First-principles data

1. TaLaN2O (space group Pmc2_1): DFT-PBEsol (remark: without LO-TO splitting) top optical phonon 910 cm⁻¹